compound	space group	theory	mean atomic volume [Å3/atom]
CsAgPo	P4/nmm	PBEsol+D3(BJ)-ATM+SOC	34.0